First-principles data

- substitutional Bi on the Ru site in amorphous Ru<sub>50</sub>Ti<sub>50</sub>, mean over sites: DFT-r2SCAN (remark: this method missed its lab check; a learned potential made the glass; some hops end in hardly any well; only 2 sites gave a value; sites were chosen for an easy hop of the host's atom) activation energy of the vacancy hop relative to Ru's own (barrier difference less binding) -1.01 eV